PBE, unrelaxed predicts that manganese(II) chloride (space group P4_2/mnm, tetragonal) has a PBE average altermagnetic splitting of 0.108 eV, a largest altermagnetic band splitting calculated with PBE of 0.50 eV and a largest PBE site magnetic moment of 4.33 μB.

PBE, unrelaxed gives CuHgO2 (space group I4_1/a, tetragonal) a PBE average altermagnetic splitting of 0.082 eV, a largest altermagnetic band splitting calculated with PBE of 0.34 eV and a largest PBE site magnetic moment of 0.45 μB.